Q: What does rev-vdW-DF2 give for the reaction NHNH* → 2 NH* on N-terminated ε-TaN(10-11) (remark: not checked against measurements)?
A: The ΔE_rxn (species adsorbed separately) is -1.96 eV.